We ran ωB97M-V//ωB97X-D3(BJ) on gaseous Co(SiCl3)Cl (remark: a ground state's spin is unsure) and found that its energy of the doublet relative to the quartet is 25.4 kJ/mol.

We ran transition-state theory with Eckart tunneling on PW6B95-D3(BJ)//ωB97X-D3(BJ) on gas-phase protolytic ligand exchange between RhCl₃ and (CH₃)₃CNH₂ forming Rh((CH₃)₃CNH)Cl₂ and HCl (remark: the same calculation in ωB97M-V missed its lab check on rates; a ground state's spin is unsure; needs a change of spin, so may be far slower; overstated, as the saddle lies below the reactants; the pair may be trapped as a complex) and found that its log10 of the rate constant in cm³ molecule⁻¹ s⁻¹ (100 °C, singlet path, high-pressure limit) is -11.8, its log10 of the rate constant in cm³ molecule⁻¹ s⁻¹ (200 °C, singlet path, high-pressure limit) is -12.5, its log10 of the rate constant in cm³ molecule⁻¹ s⁻¹ (300 °C, singlet path, high-pressure limit) is -13.0 and its log10 of the rate constant in cm³ molecule⁻¹ s⁻¹ (400 °C, singlet path, high-pressure limit) is -13.2.

We ran HISS on missing O atom near the interface of a Si₄O₅N₂ film on Si(001) (0.8 Å into the amorphous Si4O5N2 from interface 1, total charge 0, reaction: among the atoms of Si-Si + HF, a step that breaks F-H and forms Si-F and Si-H) (remark: one path at one site in one model; an end point may not be fully relaxed; may include a change elsewhere in the stack; not checked against measurements) and found that its energy of the initial state relative to the neutral site alone and HF in the gas is 0.42 eV.

We ran HSE06 on the Mg–N complex (Mg_In–N_O) in cubic In₂O₃ (charge +2, spin 1, on the In site with 6 O at a mean 2.19 Å, about C1 symmetry, nucleus: In with 5 O at 2.10 to 2.17 Å, 3.47 Å from the atom with the most spin) and found that its quadrupole coupling eQVzz/h of ¹¹⁵In is 244 MHz, its field-gradient asymmetry η is 0.22, its net spin on the atom (in its Voronoi cell) is 0.006 electrons, its net p spin on the atom (in its PAW sphere) is 0.002 electrons and its net d spin on the atom (in its PAW sphere) is 0.002 electrons.

We ran r²SCAN on Sb_Al at the Sb core of the 90° Shockley partial dislocation in AlSb (space group No. 216) (Burgers vector 1/6⟨112⟩, line along ⟨110⟩, glide plane (111), core structure: glide set, with the double-period reconstruction, one defect per 17.5 Å of line) (remark: this method missed its lab check in Si; includes the potential of a charged line, which depends on the cell) and found that its binding energy to the dislocation (positive if they attract, Fermi level at mid-gap, charge -2 at the core and +1 in the bulk) is 1.61 eV, its binding energy to the dislocation (positive if they attract, charge -1) is 2.15 eV and its binding energy to the dislocation (positive if they attract, charge -2) is 3.12 eV.

We ran r²SCAN on Fᵢ diffusion in MoSi₂ (space group No. 139) (at the highest saddle for diffusion in three dimensions, F next to 2 Si and 2 Mo) (remark: rough, from a coarse k-mesh) and found that its relaxation volume is 15.3 Å³.

When the reaction O-Zr(NEtMe)(OH)2* + H2O → O-Zr(OH)3* + HNEtMe (co-reactant's ligand exchange; following O-H* + Zr(NEtMe)4 → O-Zr(NEtMe)3* + HNEtMe and then O-Zr(NEtMe)3* + H2O → O-Zr(NEtMe)2(OH)* + HNEtMe and then O-Zr(NEtMe)2(OH)* + H2O → O-Zr(NEtMe)(OH)2* + HNEtMe; the grafted Zr is bonded to one O and one OH of the surface) on α-cristobalite SiO₂(101) surface with 4.9 single silanol groups/nm² (1.63 nm² cell) is calculated with HSE06-D3(BJ)//r²SCAN+rVV10, the computed gap of the thin slab with its surface states (before the step) is 5.03 eV, the highest occupied level of the slab (before the step, relative to vacuum) is -6.07 eV, the lowest unoccupied level of the slab (before the step, relative to vacuum) is -1.04 eV, the computed gap of the thin slab with its surface states (at the transition state) is 4.94 eV, the computed gap of the thin slab with its surface states (after the step, with any gaseous product gone) is 7.46 eV and the highest occupied level of the slab (after the step, with any gaseous product gone, relative to vacuum) is -8.61 eV.

When a Zn atom (bonded to 4 O; 3.99 Å from the defect) at an O vacancy (charge 0; the missing O was bonded to 2 Ga and 1 Zn; nearest metals Ga at 1.6 Å, Zn at 1.7 Å, Ga at 2.8 Å, Zn at 3.0 Å and Ga at 3.2 Å) in amorphous Ga-Zn-O with Ga:Zn = 1:1 is calculated with r²SCAN (remark: such values missed their lab check; a learned potential made the glass), the quadrupole coupling C_Q of ⁶⁷Zn is 35.5 MHz and the field-gradient asymmetry η is 0.03.